Simulation summary

Within GGA-PBEsol, hafnium zirconate in Cmmm is found to have a relative energy E_rel (reference: I41/amd structure) of 8.53 meV per atom.
Within SCAN+rVV10, silicon(IV) oxide in P6₂22 is found to have a relative energy E_rel (reference: I41/amd structure) of -45.21 meV per atom.
Within MACE-MPA-0 (machine-learned potential), MoGa in Pm-3m is found to have a relative energy E_rel (reference: I41/amd structure) of 49.75 meV per atom.